{"formula": "Sc10C3Bi4", "sg": "I4/mmm", "xc": "r2SCAN meta-GGA", "net magnetic moment [μB/atom]": 0.0}
{"formula": "La4Ge2Bi (100) surface", "sg": "I-42d", "xc": "r²SCAN+rVV10", "remark": "perhaps lowered by a distortion", "surface energy [J/m2]": 1.0}
{"formula": "GaReGe (110) surface", "sg": "P4/nmm", "case": "slab: large", "xc": "RPBE", "adsorption energy of H by RPBE [eV]": -0.696}
{"formula": "Al4RuTb2Si2", "sg": "I4/mmm", "xc": "r2SCAN meta-GGA", "density [g/cm³]": 5.73, "energy above competing phases [meV/atom]": 18, "states at Fermi level [per eV per atom]": 0.37}
{"formula": "Ga2RhFe4 (01-18) surface", "sg": "R-3m", "xc": "r2SCAN meta-GGA", "work function [eV]": 4.2}
{"formula": "LiNi9O10", "sg": "P-1", "xc": "r2SCAN meta-GGA", "largest atomic moment [μB]": 1.59, "magnetisation [T]": 0.07, "size of the spin polarisation at Fermi level [%]": 99, "lead of parallel spins over the best other order [meV per magnetic atom]": -107}
{"formula": "CaBe2Ge2-type Ni2LaAs2 (100) surface", "case": "no spin", "xc": "r2SCAN meta-GGA", "work function [eV]": 3.9}
{"formula": "Mg2GeSiN4", "sg": "Pmn21", "xc": "G0W0 from r²SCAN (with r²SCAN's spin-orbit coupling added)", "computed least direct gap by G0W0 with spin-orbit coupling [eV]": 4.56, "computed excess of the least direct gap over the band gap by G0W0 with spin-orbit coupling [eV]": 0.00}
{"formula": "In32Hg7AgSe24 (101) surface", "sg": "P1", "xc": "r²SCAN+rVV10", "surface energy [J/m2]": 0.4}
{"formula": "rhombohedral potassium niobium oxide", "sg": "R3m", "xc": "HSE06 hybrid DFT", "computed least direct gap [eV]": 4.63, "computed band gap with spin-orbit coupling [eV]": 3.65}
{"formula": "trilithium tantalate", "sg": "P2/c", "xc": "r2SCAN meta-GGA", "bulk modulus [GPa]": 101}
{"formula": "beta-indium(II) selenide", "xc": "r²SCAN+rVV10", "shear modulus [GPa]": 15, "Young's modulus [GPa]": 38}
{"formula": "AgNa5Ge2S7", "sg": "C2/c", "xc": "r2SCAN meta-GGA", "shear modulus [GPa]": 14, "Young's modulus [GPa]": 37}
{"formula": "YCr2Al20", "sg": "Fd-3m", "xc": "r2SCAN meta-GGA", "spin polarisation of the current, negative for the minority spin [%]": -12, "lowest plasma frequency of any direction [eV]": 2.97, "highest plasma frequency of any direction [eV]": 2.97, "resistivity times mean free path [10⁻¹⁶ Ω m²]": 23.6, "resistivity times mean free path, along the best axis [10⁻¹⁶ Ω m²]": 23.6, "resistivity times mean free path, along the worst axis [10⁻¹⁶ Ω m²]": 23.6}
{"formula": "Be3SrO4", "sg": "P-62c", "xc": "DD-RSH-CAM with spin-orbit coupling", "computed excess of the least direct gap over the band gap by DD-RSH-CAM [eV]": 0.00}
{"formula": "C54 titanium disilicide", "sg": "Fddd", "case": "sulfur dissolved at low concentration", "xc": "r2SCAN meta-GGA", "heat of solution of S on Si's site [eV]": -0.30, "heat of solution of S on Si's site at saturation [eV]": 1.41, "change of volume by one atom of S on Si's site [Å³]": -0.7, "binding energy of S on Si's site with a vacancy [eV]": 0.75}
{"formula": "LaBN2", "sg": "P-1", "xc": "DD-r²SCANH with spin-orbit coupling", "excess of the least direct gap over the band gap by DD-r2SCANH [eV]": 0.18}
{"formula": "Ti3HfO8 (111) surface", "sg": "P2/c", "xc": "r2SCAN meta-GGA", "surface energy [J/m2]": 1.1}
{"formula": "Al2Ag2La (111) surface", "sg": "P4/nmm", "xc": "r2SCAN meta-GGA", "work function [eV]": 3.7}
{"formula": "Ni3Ge2O9H4 (11-23) surface", "sg": "P31m", "xc": "r²SCAN+U+rVV10", "remark": "may be polar", "surface energy [J/m2]": 1.1}
{"formula": "SnPd4Sb (001) surface", "sg": "Pnma", "xc": "r2SCAN meta-GGA", "surface energy [J/m2]": 1.0}
{"formula": "β-barium tetraborate (101) surface", "xc": "r2SCAN meta-GGA", "remark": "with the H2O split", "adsorption energy of H2O on a metal or metalloid ion [eV]": -1.09, "adsorption energy of H2O on a metal or metalloid ion less that of NH3 [eV]": -0.23}
{"formula": "lithium lead triiodide", "sg": "R-3", "xc": "r2SCAN meta-GGA", "shear modulus [GPa]": 7, "Young's modulus [GPa]": 17}
{"formula": "PdAg3F6", "sg": "P21/c", "xc": "r2SCAN meta-GGA", "volume [Å³/atom]": 14}
{"formula": "ZnNa2S2", "sg": "Ibam", "xc": "r²SCAN+rVV10", "net magnetic moment [μB/atom]": 0.0}
{"formula": "SnLa8Sr2Si5O26", "sg": "P1", "xc": "r2SCAN meta-GGA", "formation energy [eV/atom]": -3.4}
{"formula": "Ag8Hg16In7IrSe32", "sg": "P1", "xc": "r²SCAN+rVV10", "volume [Å³/atom]": 28}
{"formula": "Nb2Hg2O7 pyrochlore (110) surface", "xc": "r²SCAN+rVV10", "remark": "a learned potential puts a cut that couldn't be used 0.56 J/m² lower; the crystal distorts in a learned potential", "semilocal electron affinity [eV]": 4.33, "semilocal ionisation energy [eV]": 5.37}
{"formula": "ScSnO2", "sg": "R-3m", "xc": "r2SCAN meta-GGA", "formation energy [eV/atom]": -2.6}
{"formula": "Ag16Ga8Al8TeSe31", "sg": "P1", "xc": "HSEsol", "net magnetic moment [μB/atom]": 0.0}
{"formula": "1T-germanium(IV) sulfide (0001) surface", "xc": "r²SCAN+rVV10", "ionization energy [eV]": 6.7}
{"formula": "Bi24NbSb7Se48", "sg": "P1", "xc": "r²SCAN+rVV10", "formation energy [eV/atom]": -0.4}